compound & symmetry & case & functional & remark & result \\
\hline
Ta$_{2}$NbS$_{6}$ & No. 162 & - & vdW-DF-cx & - & interlayer sliding barrier 3.67 meV/Å^2; sliding energy barrier (higher value if there are two interlayer gaps) 3.67 meV/Å^2 \\
Sr$_{16}$Ge$_{7}$WO$_{32}$ & No. 1 & - & r2SCANh & - & volume per atom 15.0 Å3/atom \\
MgSc$_{2}$O$_{4}$ & No. 227 & - & HSE06 hybrid DFT & - & calculated VBM–CBM gap 5.72 eV \\
Ca2BiVO6 & Cmc21 & - & HSE06 hybrid DFT & - & calculated minimum vertical gap between the valence and conduction bands 4.37 eV; density ρ 4.86 g/cm^3; formation energy ΔE$_{cp}$ relative to the most competing phases -38 meV per atom \\
CaBi$_{2}$O$_{4}$ & No. 12 & (100) facet & r2SCAN meta-GGA & - & ionization energy 4.76 eV \\
Ti$_{2}$Be$_{3}$Zn & No. 194 & - & r2SCAN meta-GGA & - & shear modulus of elasticity 107 GPa; Young modulus 250 GPa \\
Ti4WIr3 & I4/mmm & - & RPBE & −1.05 eV on another face & hydrogen adsorption energy calculated with the RPBE functional -0.646 eV \\
MgHf$_{2}$N$_{3}$ & No. 12 & - & r2SCAN meta-GGA & - & formation energy -1.75 eV per atom \\
Rb$_{2}$TcBr$_{4}$Cl$_{2}$ & No. 139 & - & r2SCAN+rVV10 & - & maximum local magnetic moment 2.08 μ_B; volume magnetization μ$_{0M}$ 0.00 T; min(E$_{non}$-FM) − E$_{FM}$ -12 meV per magnetic atom \\
Sb$_{4}$Te$_{3}$ & No. 166 & - & r2SCAN+rVV10 & - & formation energy -0.09 eV per atom \\
CdZnGe$_{2}$As$_{4}$ & No. 82 & - & r2SCAN meta-GGA & - & density ρ 5.41 g/cm^3; formation energy ΔE$_{cp}$ relative to the most competing phases 10 meV per atom; energy of cohesion 2.90 eV per atom \\
Cs$_{2}$MnS$_{2}$ & No. 72 & - & HSE06 hybrid DFT & - & calculated minimum vertical gap between the valence and conduction bands 3.61 eV; calculated band gap with SOC 3.40 eV \\
Mg$_{2}$AlAsN$_{4}$ & No. 1 & - & r2SCAN meta-GGA & - & density ρ 3.71 g/cm^3; formation energy ΔE$_{cp}$ relative to the most competing phases 35 meV per atom; energy of cohesion 4.49 eV per atom \\
Pt$_{7}$InGe$_{2}$ & No. 139 & (001) facet, slab: large & RPBE & - & hydrogen adsorption energy calculated with the RPBE functional -0.35 eV; DFT-RPBE OOH adsorption energy 3.35 eV; RPBE adsorption energy difference ΔE_H − ΔE_OOH -3.71 eV \\
AgAsO$_{3}$ & No. 148 & v$_{\mathrm{O}}$[0] & r2SCAN meta-GGA & - & vacancy-induced Δμ$_{tot}$ 0.00 μ_B \\
Sr$_{2}$H$_{2}$Te & No. 164 & - & HSE06 hybrid DFT & - & formation energy -1.07 eV per atom \\